Simulation summary

Task: estimate the PET-MAD-S 1.6 (machine-learned potential) result for HfTaNbWSi2 (space group Ama2).
Answer: bulk modulus B_0 180 GPa

Q: What does r²SCAN+rVV10 give for trigonal Mo₂Se₂TaTe₄ (space group P3m1, no. 156)?
A: The formation energy is -0.50 eV atom⁻¹.

Q: What does N12 give for rhombohedral Ge₃PbTe₄ (space group R3̄m, no. 166)?
A: The calculated bandgap is 0.41 eV.

Q: What does HSE03 give for tetragonal intermetallic W₃Pd₂ (space group I4/mmm, no. 139)?
A: The electronic DOS in a window of about ±0.2 eV centered on the Fermi energy is 0.622 states/eV per atom.